{"compound": "LiBaInSb2", "space_group": "I-4m2", "method": "PBEsol", "GH [GPa]": 17.04, "Young's modulus (Voigt–Reuss–Hill average) [GPa]": 44.41, "single-crystal elastic constant C11 [GPa]": 73.35, "single-crystal elastic constant C12 [GPa]": 13.58, "single-crystal elastic constant C13 [GPa]": 26.48, "single-crystal elastic constant C33 [GPa]": 58.76}